Calculated properties

bare wurtzite ZnO(10-10), reaction Zn* + 2 Htfac(g) → Zn vacancy holding 2 H + Zn(tfac)2(g) (tfac = trifluoroacetylacetonate) at a top Zn atom (originally bonded to 3 O), 1.34 nm² cell / HSE06-D3(BJ)//r2SCAN+rVV10 (remark: r2SCAN+rVV10 missed its lab check on which materials etch) / ΔE_rxn per atom removed (overall reaction) -0.88 eV